DFT results

Crystal  Space group  Functional  Result
orthorhombic RbMg$_2$Cl$_5$  Cmcm  r2SCAN+rVV10  electrons per atom (filled shells, Rb 4p) 6.0; band centre from the valence band top (filled shells, Rb 4p) -8.29 eV; electrons per atom (filled shells, Cl 3p) 5.8; band centre from the valence band top (filled shells, Cl 3p) -1.55 eV
orthorhombic Y$_4$ZnSn$_3$  Pmm2  r²SCAN  electrons per atom (filled shells, Y 4d) 2.1; band centre from the Fermi level (filled shells, Y 4d) -1.69 eV; electrons per atom (filled shells, Zn 3d) 9.9; band centre from the Fermi level (filled shells, Zn 3d) -7.09 eV; electrons per atom (filled shells, Sn 5s) 1.3; band centre from the Fermi level (filled shells, Sn 5s) -7.65 eV
monoclinic LaNiCu$_{11}$  C2/m  r²SCAN  electrons per atom (filled shells, La 5d) 2.5; band centre from the Fermi level (filled shells, La 5d) -3.10 eV; electrons per atom (filled shells, La 4f) 0.2; band centre from the Fermi level (filled shells, La 4f) -2.31 eV; electrons per atom (filled shells, Ni 3d) 9.0; band centre from the Fermi level (filled shells, Ni 3d) -1.63 eV
monoclinic C$_6$H$_{12}$CaMnO$_{12}$  C2/c  r2SCAN+U+rVV10  electrons per atom (filled shells, Mn 3d) 5.2; band centre from the valence band top (filled shells, Mn 3d) -1.98 eV; electrons per atom (filled shells, H 1s) 0.4; band centre from the valence band top (filled shells, H 1s) -7.17 eV; electrons per atom (filled shells, C 2p) 2.2; band centre from the valence band top (filled shells, C 2p) -6.54 eV
olivine-type NaTmGeO$_4$  -  r²SCAN  electrons per atom (filled shells, O 2p) 5.0; band centre from the valence band top (filled shells, O 2p) -1.66 eV
hexagonal GdPdTl  P$\bar{6}$2m  r²SCAN  electrons per atom (filled shells, Gd 5d) 2.0; band centre from the Fermi level (filled shells, Gd 5d) -2.40 eV; electrons per atom (filled shells, Gd 4f) 7.1; band centre from the Fermi level (filled shells, Gd 4f) -5.68 eV; electrons per atom (filled shells, Pd 4d) 9.3; band centre from the Fermi level (filled shells, Pd 4d) -3.24 eV
monoclinic Na$_5$AuSe$_{12}$  P2$_1$  r2SCAN+rVV10  electrons per atom (filled shells, Au 5d) 9.4; band centre from the valence band top (filled shells, Au 5d) -4.53 eV; electrons per atom (filled shells, Se 4p) 4.4; band centre from the valence band top (filled shells, Se 4p) -2.71 eV
tetragonal CaNbPd$_6$  P4/mmm  r²SCAN  electrons per atom (filled shells, Nb 4d) 4.0; band centre from the Fermi level (filled shells, Nb 4d) -3.20 eV; electrons per atom (filled shells, Pd 4d) 9.3; band centre from the Fermi level (filled shells, Pd 4d) -2.86 eV
trigonal KFePdF$_6$  P312  r2SCAN+U  electrons per atom (filled shells, K 3p) 6.0; band centre from the valence band top (filled shells, K 3p) -10.78 eV; electrons per atom (filled shells, Fe 3d) 5.5; band centre from the valence band top (filled shells, Fe 3d) -6.26 eV; electrons per atom (filled shells, Pd 4d) 8.3; band centre from the valence band top (filled shells, Pd 4d) -1.44 eV
monoclinic SrSb$_2$B$_4$O$_{12}$  C2/c  r²SCAN  electrons per atom (filled shells, O 2p) 5.0; band centre from the valence band top (filled shells, O 2p) -2.63 eV
orthorhombic vanadium(IV) oxide  Imm2  r2SCAN+U  electrons per atom (filled shells, V 3d) 3.0; band centre from the valence band top (filled shells, V 3d) -3.80 eV; electrons per atom (filled shells, O 2p) 4.8; band centre from the valence band top (filled shells, O 2p) -4.35 eV
triclinic C$_{16}$H$_{15}$NO$_3$S$_2$  P$\bar{1}$  r2SCAN+rVV10  electrons per atom (filled shells, C 2p) 2.8; band centre from the valence band top (filled shells, C 2p) -5.34 eV; electrons per atom (filled shells, H 1s) 0.6; band centre from the valence band top (filled shells, H 1s) -6.29 eV; electrons per atom (filled shells, O 2p) 4.5; band centre from the valence band top (filled shells, O 2p) -5.06 eV